Au$_2$CuSc$_3$Zn$_3$ (P$\bar{6}$2m, #189), (10$\bar{1}$0) surface, t$_{film}$ = 18.2 Å
functional: HSE
vacuum work function: 3.61 eV

Fe$_2$Ge$_2$Th (I4/mmm, #139), (101) surface, t$_{film}$ = 3.8 Å
functional: HSE
vacuum work function: 4.53 eV

Cr3C (Pnma), (010) surface, 13.2 Å film
functional: GGA-PBEsol
vacuum work function: 4.22 eV

Hf$_2$N$_3$Ti$_2$ (C2/m, #12), (001) surface, t$_{film}$ = 5.1 Å
functional: HSE
vacuum work function: 3.60 eV

Bi$_4$SY$_5$ (I4/m, #87), (110) surface, t$_{film}$ = 6.8 Å
functional: HSE
vacuum work function: 3.77 eV

TaPt (Cmcm), (110) surface, 10.8 Å film
functional: GGA-PBEsol
vacuum work function: 4.28 eV

CuPtSb (Cmce, #64), (001) surface, t$_{film}$ = 6.4 Å
functional: DFT-LDA
vacuum work function: 4.82 eV

BaCaPb (P4/nmm, #129), (101) surface, t$_{film}$ = 17.8 Å
functional: rev-vdW-DF2
vacuum work function: 3.71 eV

MgPd$_2$Sr (R$\bar{3}$m, #166), (11$\bar{2}$0) surface, t$_{film}$ = 4.5 Å
functional: N12
vacuum work function: 3.42 eV

Fe$_4$Ge$_2$Yb (P4$_2$/mnm, #136), (001) surface, t$_{film}$ = 9.4 Å
functional: GGA-PBEsol
vacuum work function: 4.25 eV

Cu$_3$Ga$_3$Pd (P6$_3$/m, #176), (0001) surface, t$_{film}$ = 4.2 Å
functional: GGA-PBEsol
vacuum work function: 4.74 eV

BiMnO$_4$ (Cmmm, #65), (010) surface, t$_{film}$ = 13.5 Å
functional: r²SCAN
vacuum work function: 6.04 eV

BiInSn (I4mm, #107), (100) surface, t$_{film}$ = 9.0 Å
functional: HSE
vacuum work function: 4.03 eV

Nb5WMo4 (P4/mmm), (101) surface, 9.4 Å film
functional: r²SCAN
remark: doubtful: the cells may differ in a second way, such as a distortion that only some of them made, so their differences needn't come from the stated change
vacuum work function: 3.78 eV

CrTi$_2$Zn (P4/mmm, #123), (110) surface, t$_{film}$ = 6.5 Å
functional: r²SCAN
vacuum work function: 4.37 eV

La2Rh2Pd (P4/mbm), (100) surface, 11.0 Å film
functional: r2SCAN+SOC
vacuum work function: 3.05 eV

Mn2Ni4Zn3 (C2/m), (001) surface, 7.4 Å film
functional: AM05
vacuum work function: 3.78 eV

Au$_2$Sn$_2$Sr$_3$ (C2/m, #12), (001) surface, t$_{film}$ = 15.1 Å
functional: optPBE-vdW
vacuum work function: 3.46 eV

SeTa$_2$Te$_2$, two-dimensional crystal
functional: r²SCAN
vacuum work function: 4.82 eV

CuInPt$_2$ (I4/mmm, #139), (100) surface, t$_{film}$ = 6.0 Å
functional: r²SCAN
vacuum work function: 4.77 eV

Ta4Mo (R-3m), (0001) surface, 4.7 Å film
functional: r²SCAN
vacuum work function: 3.64 eV

CrCsTe$_2$ (R$\bar{3}$m, #166), (11$\bar{2}$0) surface, t$_{film}$ = 6.2 Å
functional: HSE
remark: doubtful
vacuum work function: 3.48 eV

La$_3$Pt$_2$Si$_4$ (C2/m, #12), (001) surface, t$_{film}$ = 8.3 Å
functional: vdW-DF-cx
vacuum work function: 3.34 eV

MgAg2Cu (I-4m2), (100) surface, 7.9 Å film
functional: r2SCAN+rVV10
vacuum work function: 4.02 eV